DFT results

formula  symmetry  case  method  result
CaCoRuSi2  I-4m2  vacancy: Co  r2SCAN, with the LDA for the positron  bulk positron lifetime 153 ps; positron fraction within 2 Å of the cobalt vacancy V_Co 61 %
BaBi4Ti4O15  Cmc21  -  two-component LDA  bulk positron lifetime 175 ps